{"compound": "Ni8Rh6Zn", "space_group": "P-1, No. 2", "method": "r²SCAN", "Zn atomic magnetic moment μ(Zn) [μ_B]": -0.03}
{"compound": "C8H5KO4", "space_group": "Pca2_1, No. 29", "method": "r2SCAN+rVV10", "m*_DOS,h [mₑ]": 8.8, "VB effective density of states at 300 K [cm^-3]": 6.6e+20, "valence-band separation Ev1 − Ev2 [eV]": 0.00}
{"compound": "ScTiGa2", "space_group": "P4/mmm", "method": "r²SCAN", "bare Drude plasma energy [eV]": 4.17, "smallest principal Drude plasma energy ħω_p [eV]": 2.67, "lowest plasmon energy ħω_pl [eV]": 14.72, "solar absorptivity of the opaque material [%]": 46, "daylight transmittance of a 10 nm film [%]": 28, "spectral width of the indefinite-permittivity range [eV]": 0.00}
{"compound": "Rb2HgPuCl6", "space_group": "P-1", "method": "r2SCAN+rVV10 shifted to the HSE06 gap", "static refractive index n(0)": 1.94, "high-frequency dielectric constant ε∞": 3.77, "index of refraction at 589 nm": 1.65, "zero-frequency electronic birefringence Δn(0)": 0.111, "Δn(589 nm)": 0.253, "direct absorption onset at α = 1 μm⁻¹ [eV]": 1.29}
{"compound": "Fe5Ni4", "space_group": "I4/mmm, No. 139", "method": "r²SCAN", "reflectance at a wavelength of 450 nm [%]": 58, "reflectance at a wavelength of 550 nm [%]": 61, "reflectance at a wavelength of 633 nm [%]": 63, "reflectance at a wavelength of 650 nm [%]": 63}
{"compound": "MnP3O9", "space_group": "P212121", "method": "r2SCAN+U", "energy offset ΔE to the next same-spin valence band [eV]": 0.00}
{"compound": "Ti2Rh5Ge", "space_group": "Pbam, No. 55", "method": "r²SCAN", "color coordinate L*": 81, "CIELAB a* (+ red, − green)": 1, "CIELAB b*": -4, "C* value in CIELAB color space": 4}
{"compound": "LaCu2ZnGa", "space_group": "I-4m2", "method": "r²SCAN", "mean atoms-in-molecules (AIM) charge on La [e]": 1.54, "mean atoms-in-molecules (AIM) charge on Cu [e]": -0.61, "mean atoms-in-molecules (AIM) charge on Zn [e]": -0.11, "mean atoms-in-molecules (AIM) charge on Ga [e]": -0.22}
{"compound": "Cr2RhN", "space_group": "R3m, No. 160", "method": "r²SCAN", "Drude plasma energy ħΩ_p [eV]": 2.39, "Fermi velocity vF (rms) [×10⁵ m/s]": 2.11, "ρ0λ product [×10⁻¹⁶ Ω m²]": 20.6, "min. plasma freq. [eV]": 1.58, "plasma frequency along the direction where it is highest [eV]": 2.71, "electrical resistivity times electron mean free path (ρ·λ) for transport along the best axis [×10⁻¹⁶ Ω m²]": 17.3}
{"compound": "Cs2HgNbCl6", "space_group": "C2/m, No. 12", "method": "r2SCAN+rVV10", "occupied Cl 3p band center relative to the valence band maximum [eV]": -3.87}
{"compound": "KCaUCl6", "space_group": "P-31c, No. 163", "method": "r2SCAN+U", "electron effective mass [mₑ]": 10.00}
{"compound": "PuAlB4", "space_group": "Pbam", "method": "r²SCAN", "volume [A^3/atom]": 10.2}